Calculated properties

compound, system, functional, remark, "O 1s binding energy shift in the initial-state approximation, relative to the O mean in the pristine film [eV]", defect-induced initial-state shift in the O 1s binding energy of the same atom [eV]
amorphous InGaZnO4 (a-InGaZnO4), "O atom (bonded to 3 In and 1 Ga; 3.26 Å from the defect) at interstitial H (charge +1; as a hydroxyl; nearest metals Zn at 2.5 Å, Zn at 2.5 Å, In at 2.6 Å, In at 2.8 Å and In at 3.1 Å)", DFT (r2SCAN), "not checked against measurements; a learned potential made the glass; includes a lasting rearrangement of the glass; without the cell's charged background, about 0.2 eV higher per unit of positive charge; with the core hole its sign may differ", 0.47, 0.36